Calculated properties

According to r2SCAN+rVV10, CaBe2As2 [I4/mmm, No. 139] (remark: another defect is cheaper) has a lowest energy change on exchanging the positions of two dissimilar atoms of 4.12 eV.